Simulation summary

compound  case  theory  remark  ∫(ρ↑ − ρ↓) dV over the atom's Voronoi cell [electrons]
diamond cubic silicon  Cu_{Si}, charge +1, spin 1, about C3v symmetry, nucleus: Si with 4 Si at 2.35 to 2.38 Å, 5.87 Å from the atom with the most spin, mean of 3 alike  DD-PBE0 on HSE06 geometries  the ground state is unsure  0.022